Simulation summary

compound  space group  case  method  remark  result
amorphous indium gallium zinc oxide with an atomic ratio of In:Ga:Zn = 1:4:1  -  O atom (bonded to 2 In, 1 Ga and 1 Zn; 3.54 Å from the defect) at an O vacancy (charge +2; the missing O was bonded to 3 Ga; nearest metals Ga at 2.4 Å, Ga at 2.7 Å, Ga at 2.9 Å, Ga at 3.3 Å and Ga at 3.5 Å)  r2SCAN  such values missed their lab check; a learned potential made the glass; the sign means little, as η is near 1  ¹⁷O C_Q -2.11 MHz; electric field gradient asymmetry parameter 0.90
substrate-free Hf₀.₅Zr₀.₅O₂ film with a thickness of 6 cation layers, cut parallel to the (001) plane of the polar Pca21 crystal  -  P ∥ c, Hf/Zr layer-ordered, ε = -3% biaxial, 1 OH⁻ on the +P face and 1 H⁺ on the −P face per 25 Å²  PBEsol on r²SCAN+rVV10 geometries  not checked against measurements; rough, as the bare film leaves this phase  reaction energy ΔE per +/− charge pair deposited on the surfaces of the adsorbate-free slab, with H₂O as reactant (negative if downhill) -0.286 eV
sapphire (aluminum(III) oxide)  -  Zn-C pair (Zn_Al–C_O), minimum-energy configuration at every charge state  HSE06  not checked against measurements  (+1/+2) defect level above the top of the valence band 3.03 eV; rate of change with pressure of E_T − E_V for the (+2/+1) level -13 meV/GPa; ∂(E_CBM − ε(+2/+1))/∂P 64 meV/GPa
tetragonal strontium titanium trioxide  -  vacancy-Al pair (V_O–Al_Ti), charge +2, spin 1/2, on the O site with 4 Sr and 2 Ti at a mean 2.49 Å, about C1 symmetry, nucleus: Sr with 12 O at 2.65 to 2.91 Å, 2.79 Å from the atom with the most spin  HSE06  some of the distortion may be the host's own; the isotropic part lacks core polarization  principal HFCC A(⁸⁷Sr), smallest in magnitude 3.71 MHz; ⁸⁷Sr hyperfine principal value A_2 (ordered by magnitude) 3.91 MHz; strontium-87 hyperfine tensor eigenvalue with the largest absolute value 4.56 MHz
H/Si(100)-(2×1) with one H at each end of every dimer  -  reaction Si-H* + SiH3Me → Si-SiH2Me* + H2 (ligand exchange on a hydrogen-ended surface), calculated in a cell of 1.18 square nanometers  transition-state theory on HSE06-D3(BJ)//r²SCAN+rVV10  not checked against measurements; a lower path may exist  log10(r/s⁻¹) per free site from the gas at 1 Torr and 100 °C -25.5; log10(r/s⁻¹) per free site from the gas at 1 Torr and 200 °C -19.7; log10(r/s⁻¹) per free site from the gas at 1 Torr and 300 °C -15.8; log10(r/s⁻¹) per free site from the gas at 1 Torr and 400 °C -13.1; log10(k/s⁻¹) from the adsorbed state at 100 °C -19.9; log10(k/s⁻¹) from the adsorbed state at 200 °C -13.3
amorphous Ga-Zn mixed oxide with a molar Ga-to-Zn ratio of 2:1  -  O atom (neighbours Ga at 1.84 Å (which has 3 O), Ga at 1.88 Å (4 O), Ga at 1.93 Å (5 O); 2.86 Å from the defect) at an O vacancy holding one H (charge 0; as H on metal; the missing O was bonded to 2 Ga and 1 Zn; nearest metals Ga at 1.8 Å, Zn at 2.0 Å, Ga at 2.4 Å, Ga at 2.6 Å and Zn at 3.2 Å)  LAK on r²SCAN geometries  a learned potential made the glass; it may ionize in a larger cell; this form is never the stable one in HSE06  s-projected atomic spin population (PAW sphere) 0.005 electrons; atomic p spin population (PAW sphere) 0.047 electrons
bare Ge(100), with buckled dimers (p(2×2))  -  N atom (in H3N2; bonded to H and N, and to Ge of the surface) of the adsorbed product of the step N2H4 → NHNH2* + H* (N2H4 dissociates at a bond to H), coverage 0.78 per nm²  r²SCAN ΔSCF on r²SCAN+rVV10 geometries  not checked against measurements; the product may have lower forms  N 1s core-level shift (CLS) from the line of N with bonds to 2 H and to N in gas-phase N₂H₄ -1.87 eV; N 1s chemical shift in the initial-state approximation, referenced to nitrogen bonded to 2 H and one N in the free N₂H₄ molecule 1.45 eV; N 1s final-state shift vs. N with 2 H and one N as nearest neighbors in N₂H₄ vapor -3.32 eV
a single Fe adatom at a B step (with a triangular microfacet) of Hf(0001)  -  -  PBEsol  the same calculation in r2SCAN+rVV10 missed its lab check on barriers; the adatom is metastable, as it's lower once it enters or rearranges the surface; a lower route may have been missed; functionals disagree on its spin  E_a for hopping on the upper terrace 0.250 eV; step-descent barrier by hopping, from the upper step edge 1.500 eV
gas-phase protolysis Pt(CH3O)(CH3)2Cp + CH3OH → Pt(CH3O)2(CH3)Cp + CH4  -  -  ωB97M-V//ωB97X-D3(BJ)  this method missed its lab check on activation energies; part of the path wasn't followed, so the barrier may be higher  ΔH‡ (298 K, singlet path, vs. separated reactants) 161.3 kJ mol⁻¹
cubic boron nitride  -  Au incorporated on the B sublattice (Au_B), dopant-favourable growth limit, (Δμ_Au, Δμ_B) = (0, -1.6) eV with respect to the elements  r²SCAN with HSE06 band edges  not converged with the cell's size; an unsure finite-size correction; not checked against measurements  defect formation energy at the valence band maximum (q = +2) 11.12 eV
interstitial Au in amorphous SiO₂  -  q = +1, average of the lowest-energy sites of the cells  r2SCAN  a learned potential made the glass  Bader charge on the Au atom 0.58 e; total magnetic moment 0.0 μB
amorphous In-Zn mixed oxide with a molar In-to-Zn ratio of 2:1  -  O atom (bonded to 1 In and 2 Zn; 1.71 Å from the defect) at interstitial H (charge +1; as a hydroxyl; nearest metals Zn at 2.5 Å, In at 2.6 Å, In at 2.6 Å, Zn at 2.7 Å and In at 2.8 Å)  HSE06 on r²SCAN geometries  such values missed their lab check; a learned potential made the glass  ¹⁷O C_Q 4.87 MHz
gaseous TePhCl  -  name: chloro(phenyl)tellurium  PBE0-D3(BJ)//ωB97X-D3(BJ)  not checked against measurements  vertical ionization energy 8.07 eV; ionization energy (adiabatic) 7.78 eV; vertical electron affinity (VEA) 0.79 eV; adiabatic electron affinity 1.72 eV; first VDE of the corresponding monoanion 2.70 eV
adsorbate-free Al(111)  -  reaction GeH4 → GeH3* + H* (dissociative adsorption), cell cross-section 1.10 nm² parallel to the surface  RPBE//r²SCAN+rVV10  r2SCAN+rVV10 missed its lab check on barriers  E_a from the adsorbed state 0.80 eV; transition-state energy relative to the separated reactants 0.88 eV; reverse activation barrier E_a(rev) 0.51 eV; overall kinetic barrier (largest cumulative energy climb between any state and a later one) 0.88 eV
o-hafnium(IV) oxide  Pca2₁  S–vacancy pair moving on the O sublattice, path: the lowest for long-range travel along one line, charge 0  r2SCAN  not checked against measurements  migration energy 2.83 eV
zinc-blende aluminium antimonide  -  interstitial Zn (Znᵢ), neutral point defects, number density 1·10²⁰ cm⁻³  r²SCAN + T-matrix and Boltzmann transport  this method missed its lab check  mean defect-induced phonon scattering rate at 0.5 THz 0.11 ns⁻¹; mean defect-induced phonon scattering rate at 1 THz 3.7 ns⁻¹; mean defect-induced phonon scattering rate at 1.5 THz 120 ns⁻¹; mean defect-induced phonon scattering rate at 2 THz 67 ns⁻¹; mean defect-induced phonon scattering rate at 3 THz 31 ns⁻¹
hydroxylated w-ZnO(0001) with a bridging OH coverage of 5.6 nm⁻²  -  C atom (in C3H9O3Sn; bonded to 3 H and O; one of 3 alike) of the adsorbed product of the step O-H* + Sn(OMe)4 → O-Sn(OMe)3* + MeOH, adsorbate coverage of 0.92 per nm²  PBEsol ΔSCF on r²SCAN+rVV10 geometries  its lab check passed, but had no case like this; the slab has an unscreened polarization field; the slab's own field lowers the top's lines by roughly 0.2 eV against the substrate's; the product may have lower forms  C 1s binding energy (referenced to the vacuum level of the adsorbate-free surface, calibrated to one measured line) 289.38 eV
amorphous InGaZnO4 with 6.9 OH per nm²  -  band of the O-H stretch of OH bonded to Al and In (one mode per cell) at the reacting site after the step O-H* + AlMe3 → O-AlMe2* + CH4, 1.2 nm² cell  PBEsol  not checked against measurements; one small patch, and a learned potential made the glass; the product may have lower forms; rough, from few k-points  I_IR per cell (in-plane, x + y) 21 km/mol
bixbyite diindium trioxide  Ia3̄  Ir incorporated on the In sublattice (Ir_In), charge +1, spin 1/2, on the In site with 6 O at a mean 2.18 Å, about Ci symmetry, nucleus: O with 1 Ir at 2.00 Å and 3 In at 2.22 to 2.29 Å, 2.0 Å from the atom with the most spin, mean of 2 alike  DD-PBE0 on HSE06 geometries  -  isotropic ¹⁷O HFCC -4.41 MHz; ¹⁷O anisotropic HFCC A_aniso (A∥ = A_iso + 2A_aniso) -10.3 MHz; ¹⁷O NQCC -4.11 MHz; integrated spin magnetization in the atom's Voronoi volume 0.061 electrons
a single W adatom at an A step (with a square microfacet) of Pd(111)  -  -  transition-state theory on RPBE with PBEsol's prefactor  the same calculation in r2SCAN+rVV10 missed its lab check on barriers; the adatom is metastable, as it's lower once it enters or rearranges the surface; the slab's magnetism may be an artefact  hopping rate per path along the step edge, at its foot, at 25 °C 0.00072 s⁻¹; hopping rate per path along the step edge, at its foot, at 100 °C 1.0 s⁻¹; hopping rate per path along the step edge, at its foot, at 250 °C 4000 s⁻¹; hopping rate per path along the step edge, at its foot, at 400 °C 390000 s⁻¹
O dangling bond (backed by one Al and one H) near the interface of amorphous Al2O3 on monolayer WSe2  -  0.9 Å into the amorphous Al2O3 from interface 2, total charge 0, reaction: O-H + H′2 → O-H′ + HH′  HSE06+D3(BJ)  one path at one site in one model; an end point may not be fully relaxed; not checked against measurements  initial-state energy relative to the isolated neutral passivated site and gas-phase H₂ 0.30 eV; energy of the final state with respect to the neutral passivated site alone and a free H₂ molecule 0.30 eV
aqueous oxidation of the Si-C bond in Si(OH)₂F-CH₃, a cluster model of a low-k organosilicate, by H₂O₂ with F⁻  -  3 extra waters included explicitly, relative to the preassociated etchant at 1 M, multistep oxidation path  LC-ωPBE-D3(BJ)/SMD//B3LYP-D4  this method missed its lab check  Δ‡G at 25 °C (greatest increase from the reactants or any preceding local minimum) 169.1 kJ mol⁻¹; log10 of the Eyring rate constant per bond (s⁻¹) at 25 °C and 1 M preassociated etchant -16.8
vitreous Na₂Si₂O₅  -  one H2O molecule  r²SCAN on r²SCAN+rVV10 geometries  not checked against measurements; a learned potential made the glass; for the intact gas, which may also react with the glass; in some cells one of the path's saddles is unconfirmed, so the barrier may be too low, or a lower path may be missing  5-cell median of the bottleneck energy on the easiest permeation path through the glass, relative to the permeant in vacuum 0.34 eV; median diffusion barrier over 5 cells (highest point on the lowest-barrier path through the glass, relative to the lowest-energy site) 1.38 eV
rutile-structured SnO₂(110) after surface fluorination to 9.3 F/nm²  -  reaction Sn(SCH3)* + 3 F* → Sn vacancy + SnF3(SCH3)(g) at a top Sn atom (originally bonded to 5 O and 1 F), simulation cell with a 1.29 nm² cross-section parallel to the surface  HSE06-D3(BJ)//r²SCAN+rVV10  not checked against measurements; a structure isn't fully relaxed; its electronic state is in doubt; sensitive to the slab's thickness  E_des(etch product) 5.52 eV
amorphous In-Ga-Zn oxide (In:Ga:Zn = 1:3:2)  -  O atom (bonded to 2 In, 1 Ga and 1 Zn; 2.79 Å from the defect) at an O vacancy holding one H (charge +1; as H on metal; the missing O was bonded to 2 In, 1 Ga and 1 Zn; nearest metals In at 2.0 Å, Zn at 2.1 Å, In at 2.4 Å, Ga at 3.0 Å and Ga at 3.3 Å)  HSE06 on r²SCAN geometries  such values missed their lab check; a learned potential made the glass  ¹⁷O C_Q 3.43 MHz
amorphous In-Ga-Zn oxide (In:Ga:Zn = 3:1:1)  -  O atom (bonded to 2 In, 1 Ga and 1 Zn at 1.98 to 2.23 Å), defect-free, quenched sample 7  HSE06 on r²SCAN geometries  such values missed their lab check; a learned potential made the glass  ¹⁷O C_Q -3.71 MHz
hydrogen interstitial (H_i) in amorphous In-Sn oxide with In:Sn = 5:1  -  -  DD-PBE0  a learned potential made the glass; the activation energy is too high, to judge by measurements on In-Ga-Zn oxides  std. dev. over samples of the long-range hopping barrier from the deepest site, charge +1 0.08 eV
HF-assisted oxidation by H₂O₂ in water of the Ge-Si bond in a GeH(OH)₂-SiH₃ cluster representing SiGe  -  3 additional explicit waters, 1 M preassociated etchant, alternative (not the lowest) path, multistep oxidation  LC-ωPBE-D3(BJ)/SMD//B3LYP-D4  this method missed its lab check; ωB97M-V's barriers for Ge and SiGe are far above those from measured etch rates  Δ‡G at 25 °C (greatest increase from the reactants or any preceding local minimum) 122.2 kJ mol⁻¹
a shorted capacitor of polar (Pca21) ZrO2 (001) between Si-ended NiSi2(001) electrodes  -  8 cation planes thick, fluorite-type NiSi2 strained to fit the film, abrupt single-domain model, polarization counted from cubic fluorite  LDA on r²SCAN+rVV10 geometries  not checked against measurements; the electrode is strained by up to 5.8%; an electrode reconstructed  normal component of the electric field within the film (negative if directed against the polarisation) 0.2 MV/cm
GaN:Hf (P63mc, [Hf] = 2.7×10²¹ cm⁻³, 6.25% of Ga sites)  -  periodic neutral impurities, r2SCAN lattice of the undoped host, spin-orbit coupling neglected  TASK on r²SCAN geometries  the same calculation in HSE06 missed its lab check  calculated energy gap change of the dopant-free host with an equal number of excess electrons in a homogeneous neutralizing background -0.101 eV; absorption-edge upshift ΔE (undoped host + jellium, same electron concentration n) 2.148 eV; Drude effective mass of the pure host with as many conduction electrons on a homogeneous positive background 0.601 m_e; intraband plasma frequency of the pure host at equal electron doping with a homogeneous neutralizing background 2.51 eV
Cl loss from WCl₆* to give WCl₅* and Cl* on the Si-terminated (112) facet of tetragonal-phase WSi₂ already carrying 18.5 W adatoms per nm²  -  1.24 nm² of surface per periodic cell  harmonic transition-state theory on rev-vdW-DF2  this method missed its lab check on clean surfaces' barriers; the layer is metastable; only an estimate, as no saddle converged  base-10 logarithm of the reactive sticking coefficient at 300 °C 0.0
a-Si₃N₄ surface model with 4.3 NH₂ sites and 4.3 NH sites per nm²  -  etch step (*N)3SiF + HF(g) → (*N)2SiF2 + *NH (HF breaking the Si-N back bond, with a neighbouring group of the surface as the proton's relay), Si site, starting coordination 1 F (1.60 Å) + 3 N (1.73, 1.76, 1.78 Å), rupture of the 1.78 Å bond, lateral cell area 1.16 nm²  r²SCAN+rVV10  its edge-sharing tetrahedra may be unusually reactive; one patch of a glass that a learned potential made; one site of one small amorphous model; the surface is metastable, as it has a lower form  interatomic distance between the newly bonded Si and F atoms in the product 1.59 Å; shorter of the two new N-H bond lengths in the product 1.01 Å; length of the new N-H bond in the product, longer of two 1.02 Å